Computed values

α-cristobalite SiO2(101) with 4.9 single silanols per nm², band of the O-H stretch of OH bonded to Hf (the 3rd highest in wavenumber of 3 such; one mode per cell) at the reacting site after the step O-Hf(C5H5)(OH)2* + H2O → O-Hf(OH)3* + CpH (earlier: HfCp(NMe2)3 binds at O-H and loses NMe2 as HNMe2, then H2O replaces the grafted group's NMe2 with OH, releasing HNMe2 (twice)), 1.6 nm² cell
functional: rev-vdW-DF2
remark: not checked against measurements; the product may have lower forms
absolute IR intensity A per cell (E-field perpendicular to the surface): 14 km/mol

Mo adatom on the Mo/Si-terminated (110) surface of C11b MoSi2, bulk-terminated surface
functional: RPBE
remark: the same calculation in r2SCAN missed its lab check on pure metals' adatoms; its lowest form is Mo on Si's site plus Si adatom; uses lower magnetic states in which it wasn't relaxed; this ideal face wouldn't be stable in equilibrium; may not be converged with the cell's size
Q_∥ (E_f + E_m) for diffusion parallel to [-110], stoichiometric crystal at 300 °C: 3.47 eV
activation energy Q for diffusion transverse to [-110], formation plus migration, at exact stoichiometry and 300 °C: 3.35 eV

Si-Si bond-breaking attack of OH⁻(aq) on the SiH(SiH3)2-SiH3 cluster model of silicon, microsolvated with 1 extra H2O, 1 mol·L⁻¹ etchant, associative (via adduct)
functional: PBE0-D3(BJ)/SMD//B3LYP-D4
remark: this method missed its lab check; with so few waters the separated reactants lie too high, so the etchant seems too reactive
ΔG_RC relative to isolated reactants (T = 25 °C): 28.7 kJ mol⁻¹
ΔG‡(TS1) vs. separated reactants (Si–O formation, 25 °C): 38.6 kJ mol⁻¹
relative Gibbs energy of intermediate 1 (adduct, 25 °C, separated reactants = 0): 10.7 kJ mol⁻¹
ΔG_TS2 (Si-Si breaking, T = 25 °C, relative to the free reactants): 26.0 kJ mol⁻¹
second-intermediate free energy referenced to the free reactants (bond broken, entering group bonded to the centre, 25 °C): 22.8 kJ mol⁻¹
G_rel of the 3rd TS (H transfer, T = 25 °C, zero at separated reactants): 22.2 kJ mol⁻¹

H3PO4-assisted hydrolysis of the Si–N bond in the SiCN cluster model SiF3-NHCH3 in aqueous solution, 3 additional explicit water molecules, 1 M etchant, associative mechanism
functional: ωB97M-V/SMD//B3LYP-D4
remark: this method missed its lab check
ΔG_RC relative to isolated reactants (T = 25 °C): 29.7 kJ mol⁻¹
relative Gibbs energy of intermediate 1 (adduct, 25 °C, separated reactants = 0): 6.9 kJ mol⁻¹
TS2 free energy vs. free reactants (2 H transfers, 25 °C): 21.9 kJ mol⁻¹
Gibbs free energy change from the separated reactants to the second intermediate, an adduct, at 25 °C: -48.6 kJ mol⁻¹
Gibbs free energy of TS3 (Si-O bond formation) relative to the separated reactants at 25 °C: -29.7 kJ mol⁻¹
ΔG(separated reactants → adduct IM3) at 25 °C: -67.3 kJ mol⁻¹